DFT results

compound; system; functional; remark; result
amorphous Al₂O₃ with a surface F density of 7.2 nm⁻²; "reaction F* + MoCl5 → Cl* + MoFCl4 at a full inhibitor layer of aniline (bound by aniline → aniline*; 0.9 per nm²), lateral cell area: 1.11 nm²"; optB88-vdW//r2SCAN+rVV10; "not checked against measurements; from a constrained structure, not a true saddle; one patch of a glass that a learned potential made; the products lie above the transition state; the slab has a lower form"; "ETS relative to the separated reactants -0.48 eV; change in transition-state energy on inhibition, inhibited minus uninhibited, most favourable site on each surface 0.08 eV"
model of the native oxide film on cobalt, wurtzite CoO(0001) with bridging OH at a surface density of 5.7 nm⁻²; "reaction [C4H9O3P]* + Hf(NMe2)4 → NMe2* + [C4H9O3P]Hf(NMe2)3* (Hf(NMe2)4 = tetrakis(dimethylamido)hafnium) at a full inhibitor layer of butylphosphonic acid (bound by BuPO3H2 → PC4H10O3* + H*; 2.8 per nm²), less one molecule per cell,, lateral cell area: 1.40 nm²"; HSE06-D3(BJ)//r2SCAN+rVV10; "not checked against measurements; from a constrained structure, not a true saddle"; ETS relative to the separated reactants 0.13 eV
clean (0001) surface of ruthenium; "reaction [C2H5S2]* + Ru(tmm)(CO)3 → [C2H5S2]Ru(tmm)(CO)2* + CO (Ru(tmm)(CO)3 = tricarbonyl(trimethylenemethane)ruthenium) at a full inhibitor layer of 1,2-ethanedithiol (bound by ethanedithiol → C2H5S2* + ½ H2; 3.2 per nm²), lateral cell area: 1.57 nm²"; optB88-vdW//r2SCAN+rVV10; "not checked against measurements; the top may be a constrained point on the way into the layer"; ETS relative to the separated reactants 0.50 eV
Ge(100)-2×1:H, with a single H on every dimer atom; reaction Ge-H* + RuO4 → Ge-(RuO4·H)*, lateral cell area: 1.28 nm²; r2SCAN+rVV10; "this method missed its lab check on barriers; a lower path may exist; the path was followed in a higher electronic state"; ETS relative to the separated reactants -0.42 eV
clean (110) surface of tungsten; "reaction HfCl4 → HfCl3* + Cl* at a full inhibitor layer of octylphosphonic acid (bound by OctPO3H2 → PC8H18O3* + ½ H2; 5.4 per nm²), less one molecule per cell,, lateral cell area: 1.48 nm²"; rev-vdW-DF2//r2SCAN+rVV10; "not checked against measurements; a structure isn't fully relaxed; the reference layer relaxed to a lower form; the top may be a constrained point on the way into the layer; the true top may be higher"; "ETS relative to the separated reactants 1.79 eV; change in transition-state energy on inhibition, inhibited minus uninhibited, most favourable site on each surface 4.40 eV"
clean (110) surface of molybdenum; "reaction MoO2Cl2 → MoOCl2* + O* at a full inhibitor layer of butanethiol (bound by BuSH → C4H9S* + ½ H2; 5.9 per nm²), less one molecule per cell,, lateral cell area: 1.54 nm²"; rev-vdW-DF2//r2SCAN+rVV10; "not checked against measurements; from a constrained structure, not a true saddle; its electronic state is in doubt; the top may be a constrained point on the way into the layer"; "ETS relative to the separated reactants -0.59 eV; change in transition-state energy on inhibition, inhibited minus uninhibited, most favourable site on each surface 4.05 eV"
bare tetragonal W₂N(001), β-Mo₂N-type; "reaction Ru(tmm)(CO)3 → C7H5O3Ru* + H* (by C-H scission, on the surface's metal atoms; Ru(tmm)(CO)3 = tricarbonyl(trimethylenemethane)ruthenium), lateral cell area: 1.46 nm²"; r2SCAN+rVV10; "this method missed its lab check on barriers; the slab has a lower form"; ETS relative to the separated reactants -4.68 eV
bare cubic TaN(100), distorted; reaction Ru(EtCp)(NC4H4) → Ru(EtCp)* + NC4H4* (Ru(EtCp)(NC4H4) = (ethylcyclopentadienyl)(pyrrolyl)ruthenium), 1.54 nm² cell; r2SCAN+rVV10; "this method missed its lab check on barriers; a higher saddle may lie on the way; a structure isn't fully relaxed; the ideal slab's distortion is peculiar to this cell"; ETS relative to the separated reactants -2.98 eV
amorphous HfO₂ surface with an OH density of 6.7 nm⁻²; "reaction O-H* + Hf(NMe2)4 → O-Hf(NMe2)3* + HNMe2 (Hf(NMe2)4 = tetrakis(dimethylamido)hafnium) at a full inhibitor layer of CF3C2H4SH (bound by CF3C2H4SH + OH* → C3H4SF3* + H2O; 3.3 per nm²), lateral cell area: 1.19 nm²"; ωB97M-V//r2SCAN+rVV10; "not checked against measurements; an unconfirmed saddle; one patch of a glass that a learned potential made"; "ETS relative to the separated reactants -0.66 eV; activation barrier from the adsorbed state 0.23 eV; change in transition-state energy on inhibition, inhibited minus uninhibited, most favourable site on each surface 1.47 eV"
clean (111) surface of copper; reaction Cu(dmap)2 → Cu(dmap)* + dmap* (Cu(dmap)2 = bis(1-dimethylamino-2-propoxo)copper), lateral cell area: 1.48 nm²; rev-vdW-DF2//r2SCAN+rVV10; "r2SCAN+rVV10 missed its lab check on barriers; a higher saddle may lie on the way"; ETS relative to the separated reactants -1.68 eV
hydroxylated w-ZnO(0001) with 5.6 bridging OH nm⁻²; "reaction O-[C3H9Si]* + Ru(EtCp)2 → O-Ru(EtCp)* + [C3H9Si]EtCp (Ru(EtCp)2 = bis(ethylcyclopentadienyl)ruthenium) at a full inhibitor layer of (dimethylamino)trimethylsilane (bound by SiMe3(NMe2) + H* → SiC3H9* + C2H7N; 2.8 per nm²), lateral cell area: 1.44 nm²"; r2SCAN+rVV10; "not checked against measurements; from a constrained structure, not a true saddle; the polar slab has an unscreened field"; "ETS relative to the separated reactants 5.45 eV; activation barrier from the adsorbed state 5.96 eV"
Si(110), with one H on each top Si atom; reaction Si-H* + MoCl5 → Si-Cl* + MoHCl4, 1.25 nm² cell; HSE06-D3(BJ)//r2SCAN+rVV10; r2SCAN+rVV10 missed its lab check on barriers; ETS relative to the separated reactants 0.22 eV
a-Si₂N₂O (NH₂: 1.7 nm⁻², OH: 3.4 nm⁻², NH: 3.4 nm⁻²); "reaction O-[C3H9Si]* + Ru(EtCp)2 → O-Ru(EtCp)* + [C3H9Si]EtCp (Ru(EtCp)2 = bis(ethylcyclopentadienyl)ruthenium) at a full inhibitor layer of (dimethylamino)trimethylsilane (bound by SiMe3(NMe2) + H* → SiC3H9* + C2H7N; 2.5 per nm²), less one molecule per cell,, lateral cell area: 1.18 nm²"; HSE06-D3(BJ)//r2SCAN+rVV10; "not checked against measurements; a higher saddle may lie on the way; from a constrained structure, not a true saddle; its edge-sharing tetrahedra may be unusually reactive; one patch of a glass that a learned potential made; the slab has a lower form"; "ETS relative to the separated reactants 3.60 eV; activation barrier from the adsorbed state 4.42 eV"
amorphous SiO₂ surface with an OH density of 4.1 nm⁻²; "reaction O-H* + Ru(EtCp)2 → O-Ru(EtCp)* + EtCpH (Ru(EtCp)2 = bis(ethylcyclopentadienyl)ruthenium) at a full inhibitor layer of (dimethylamino)dimethyl(octyl)silane (bound by SiMe2(nOct)(NMe2) + H* → SiC10H23* + C2H7N; 2.8 per nm²), lateral cell area: 1.45 nm²"; optB88-vdW//r2SCAN+rVV10; "not checked against measurements; from a constrained structure, not a true saddle; one patch of a glass that a learned potential made; the slab has a lower form"; "ETS relative to the separated reactants 6.41 eV; activation barrier from the adsorbed state 7.85 eV"
bare Rh(111); "reaction Ru(tmm)(CO)3 → C7H5O3Ru* + H* (by C-H scission; Ru(tmm)(CO)3 = tricarbonyl(trimethylenemethane)ruthenium) at a full inhibitor layer of (dimethylamino)trimethylsilane (bound by SiMe3(NMe2) → SiC5H14N* + ½ H2; 2.0 per nm²), 0.99 nm² cell"; rev-vdW-DF2//r2SCAN+rVV10; "not checked against measurements; its electronic state is in doubt; r2SCAN+rVV10's magnetism here may be an artefact"; "ETS relative to the separated reactants 0.56 eV; activation barrier from the adsorbed state 1.22 eV; change in transition-state energy on inhibition, inhibited minus uninhibited, most favourable site on each surface 3.43 eV; energy change of reaction from isolated reactants to adsorbed products 0.08 eV"
clean TiN (100) facet; "reaction [C2H5O]* + Mo(CO)6 → [C2H5O]Mo(CO)5* + CO at a full inhibitor layer of ethanol (bound by EtOH → C2H5O* + ½ H2; 6.7 per nm²), lateral cell area: 1.78 nm²"; rev-vdW-DF2//r2SCAN+rVV10; "not checked against measurements; from a constrained structure, not a true saddle"; ETS relative to the separated reactants 4.22 eV